Kr in #225, at 3 GPa by HSE06+D3 → calculated minimum direct energy gap 8.940 eV; vs lab value: Kr (solid, Fm-3m) at ambient pressure: band gap = 11.7 eV (20 K, optical absorption)
CuSb in #11, at 2 GPa by HSE06 → calculated energy gap 0.00 eV